Computed values

orthorhombic Hf0.5Zr0.5O2(100) on amorphous Al2O3, mean line of the regular Zr atoms inside the orthorhombic Hf0.5Zr0.5O2 in a stack | HSE06 ΔSCF (remark: one small model of the interface; the alloy is an ordered stand-in) | difference of the Zr 3d binding energy from that of gaseous ZrF4 (the solid's counted from the valence band maximum of orthorhombic Hf0.5Zr0.5O2, and the gas's from the vacuum level) -11.95 eV
TiN(001)/m-ZrO2(010)/TiN(001) stack with 5.5 extra O atoms per nm², Zr atom (bonded to 7 O at 2.08 to 2.34 Å; 2.6 Å from the defect's centre; 2.9 Å into the monoclinic ZrO2(010) from the electrode's outer plane) at interstitial H (2.0 Å into the monoclinic ZrO2(010) from the electrode's outer plane) in a stack | LAK ΔSCF on r2SCAN geometries (remark: atoms' shifts narrowly missed their lab check; one small model of the interface; a final state screened by an electron from the metal, up to 1 eV under the poorly screened one; the oxide's binding energies are probably too high) | difference of the Zr 3d binding energy from that of gaseous ZrF4 (the solid's counted from the Fermi level, and the gas's from the vacuum level) -8.99 eV
Hf0.5Zr0.5O2 (orthorhombic) between TiN(111) contacts, Zr atom (bonded to 4 O at 2.19 to 2.31 Å and 1 Ti at 2.97 Å; 2.5 Å into the orthorhombic Hf0.5Zr0.5O2 from the electrode's outer plane that the polarization points towards) in a stack | r2SCAN ΔSCF (remark: atoms' shifts narrowly missed their lab check; one small model of the interface; the stack's own moments are left out; a final state screened by an electron from the metal, up to 1 eV under the poorly screened one; the oxide's binding energies are probably too high) | difference of the Zr 3d binding energy from that of gaseous ZrF4 (the solid's counted from the Fermi level, and the gas's from the vacuum level) -11.39 eV
orthorhombic Hf0.5Zr0.5O2 between W(001) electrodes, Zr atom (bonded to 6 O at 2.07 to 2.40 Å; 3.1 Å into the orthorhombic Hf0.5Zr0.5O2 from the electrode's outer plane that the polarization points away from) in a stack | r2SCAN ΔSCF (remark: atoms' shifts narrowly missed their lab check; one small model of the interface; a final state screened by an electron from the metal, up to 1 eV under the poorly screened one; the oxide's binding energies are probably too high) | difference of the Zr 3d binding energy from that of gaseous ZrF4 (the solid's counted from the Fermi level, and the gas's from the vacuum level) -9.43 eV
amorphous ZrO2 between Pt(111) electrodes, Zr atom (bonded to 6 O at 1.99 to 2.43 Å and 1 Pt at 3.26 Å; 2.9 Å into the amorphous ZrO2 from the electrode's outer plane) in a stack | r2SCAN ΔSCF (remark: atoms' shifts narrowly missed their lab check; one small model of the interface; the oxide's binding energies are probably too high) | difference of the Zr 3d binding energy from that of gaseous ZrF4 (the solid's counted from the Fermi level, and the gas's from the vacuum level) -10.13 eV
all-amorphous ZrO2-on-Al2O3 stack, mean line of the regular Zr atoms inside the amorphous ZrO2 in a stack | PBEsol ΔSCF on HSE06 geometries (remark: one small model of the interface) | difference of the Zr 3d binding energy from that of gaseous ZrF4 (the solid's counted from the valence band maximum of amorphous ZrO2, and the gas's from the vacuum level) -10.84 eV